[HSE06] In2GaPS2 (P3m1, #156): calculated least direct gap = 1.45 eV
[r2SCAN+U] β2-Na2UF6: formation energy = -3.6 eV/atom
[r²SCAN] SrC4O4 (strontium squarate) (C2/m, #12): magnetic moment = 0.0 μB/atom
[r²SCAN] Si3(BO3)N3 (P63/m, #176): volume = 11 Å³/atom
[derived from HSE06 and from r2SCAN's bands fitted to HSE06's (with spin-orbit coupling)] Bi2S3 (P63mc), temperature: 300, bands: hse06, carriers: electrons, doping: 19: calculated band gap with spin-orbit coupling = 0.71 eV [expt.: Bi2S3 (Pnma): band gap = 1.3 eV (direct)]
[r²SCAN] corundum-type cobalt(III) oxide: electron effective mass = 2.68 m_e
[r2SCAN+rVV10] Mg2PI (R-3m, #166): hole mass in the heaviest direction = 3.08 mₑ, holes' distance to the next band at their edge = 0.12 eV, electrons' least distance to the next band, among the states near their edge = 0.04 eV, holes' least distance to the next band, among the states near their edge = 0.03 eV, limited density-of-states mass of the electrons = 1.80 mₑ
[an independent-particle absorption spectrum (r2SCAN+D4, shifted to HSE06's gap)] TeSe (P3221, #154), gap: HSE06, wavelength: 589, thickness: 500: calculated height of the onset of absorption above the band gap = 0.10 eV, spread of the onset of absorption between polarisations = 0.21 eV, absorption coefficient at 589 nm = 23.35 per μm, limiting solar efficiency of a film 500 nm thick = 29.0 %, refractive index at 589 nm = 4.53, birefringence at 589 nm = 1.288 [expt.: TeSe (phase not stated): refractive index = 2.8 (film, at 550 nm)]
[r2SCAN+rVV10] Lu2H5 (R-3m): density = 9.64 g/cm³, energy above competing phases = 35 meV/atom, cohesive energy = 3.69 eV/atom, states at Fermi level = 0.10 per eV per atom
[rev-vdW-DF2] NaOH·H2O (Pc, #7): density = 1.86 g/cm³, energy above competing phases = 12 meV/atom [expt.: NaOH(H2O)1 (orthorhombic, Pbca): density = 1.72 g/cm³]
[r²SCAN] VGa3 (I4/mmm, #139): formation energy = -0.2 eV/atom
[r²SCAN] Ca2Ag2SbAs (P3m1, #156): volume = 24 Å³/atom
[r²SCAN] Si(OH)2F2 (P21/c): density = 2.93 g/cm³, energy above competing phases = 38 meV/atom, cohesive energy = 4.69 eV/atom
[r²SCAN] Bi2MgO6 (magnesium bismuthate) (P42/mnm, #136): lattice thermal conductivity in its best direction at 300 K by the Boltzmann equation in r2SCAN = 13.31 W/(m K), free path beyond which half of the heat is carried at 300 K by the Boltzmann equation in r2SCAN = 75.4 nm, mean lattice thermal conductivity with one isotope of each element at 300 K by the Boltzmann equation in r2SCAN = 13.24 W/(m K), share of the heat-carrying phonons' scattering that is by four-phonon collisions at 300 K by the Boltzmann equation in r2SCAN = 5 %
[r²SCAN] Pd2InSn (Fm-3m, #225): magnetic moment = 0.0 μB/atom
[linear response in r2SCAN] ErTa4C5 (R-3m): electron-phonon coupling λ = 0.88
[HSE06] RhAsS (P213, #198): calculated band gap = 1.9 eV [expt.: RhAsS (phase not stated): band gap = 1.2 eV]
[PBEsol] ScPdAl5 (P4/mmm, #123): density = 4.00 g/cm³, states at Fermi level = 0.30 per eV per atom
[r2SCAN+D4] Ho5O7Cl (R-3m, #166) (remark: 4f moments left out): magnetic moment = 0.0 μB/atom
[HSE06] KZnAs (P-6m2): calculated least direct gap = 1.17 eV
[r²SCAN] NaSbB6O12 (P-3, #147): electronic permittivity = 2.33
[r²SCAN] KNaTeO3 (R3c, #161): electronic permittivity by r2SCAN = 2.94
[r2SCAN+rVV10, for the best-conducting or the mean polarisation] BaIn2Se (P4/mmm): energy of the lowest plasmon for the best-conducting or the mean polarisation = 11.40 eV
[r²SCAN] LaCd3 (Fm-3m, #225): resistivity at 300 K = 21 μΩ cm